{"compound": "rock-salt SnP", "space_group": "Fm-3m", "method": "r²SCAN", "atomic volume [Å3/atom]": 21.4}
{"compound": "Al4 O12 Si3", "space_group": "I-42d, tetragonal", "method": "HSE06", "atomic volume [Å3/atom]": 9.3}
{"compound": "Al1 O3 Rh1", "space_group": "R-3, rhombohedral", "method": "r²SCAN", "atomic volume [Å3/atom]": 9.6}
{"compound": "In2 Nb5 Si1", "space_group": "I4/mcm, tetragonal", "method": "r²SCAN", "atomic volume [Å3/atom]": 18.1}